First-principles data

Task: estimate the PET-OMat-S+D3(BJ) (machine-learned potential) result for a substitutional In impurity at the Si site (In_Si) in orthorhombic SiS2 in #72 (1-in-16 replacement).
Answer: substitution energy 1.63 eV

Q: What does MACE-MPA-0 (machine-learned potential) give for a substitutional Ga impurity at the Hg site (Ga_Hg) in HgCd3S4 in #38 (1-in-4 replacement)?
A: The substitution energy is -0.97 eV.